First-principles data

According to GGA-PBEsol, Ti2CrCo in Fm-3m (remark: without LO-TO splitting) has a highest Γ-point phonon frequency of 285 cm⁻¹.
According to GGA-PBEsol, Mn5Fe in Cmmm (remark: doubtful; without LO-TO splitting) has a highest Γ-point phonon frequency of 302 cm⁻¹.
At the GGA-PBEsol level, TaB2 in I41/amd (remark: without LO-TO splitting) shows a highest Γ-point phonon frequency of 808 cm⁻¹.
At the GGA-PBEsol level, LiMgH3 in R-3 (remark: without LO-TO splitting) shows a highest Γ-point phonon frequency of 1252 cm⁻¹.
According to MACE-MPA-0 (machine-learned potential), LiLa2TaO6 in R-3 (remark: without LO-TO splitting) has a highest Γ-point phonon frequency of 737 cm⁻¹.
At the PET-OMat-S (machine-learned potential) level, TiTa2Mo3 in P4/mmm (remark: without LO-TO splitting) shows a highest Γ-point phonon frequency of 255 cm⁻¹.
According to GGA-PBEsol, Mg6Pt2Ag in P-3m1 (remark: without LO-TO splitting) has a highest Γ-point phonon frequency of 317 cm⁻¹.
According to MACE-MPA-0 (machine-learned potential), Sr3NiAg in C2/m (remark: without LO-TO splitting) has a highest Γ-point phonon frequency of 209 cm⁻¹.
At the GGA-PBEsol level, RhCo2 in P4/nmm (remark: without LO-TO splitting) shows a highest Γ-point phonon frequency of 263 cm⁻¹.
According to PET-OMat-S (machine-learned potential), Hf2Co2In in P4/mbm (remark: without LO-TO splitting) has a highest Γ-point phonon frequency of 230 cm⁻¹.
At the GGA-PBEsol level, Pt3Pd2 in I4/mmm (remark: without LO-TO splitting) shows a highest Γ-point phonon frequency of 209 cm⁻¹.
At the PET-OMat-S (machine-learned potential) level, MnFeCoNi in P3m1 (remark: without LO-TO splitting) shows a highest Γ-point phonon frequency of 311 cm⁻¹.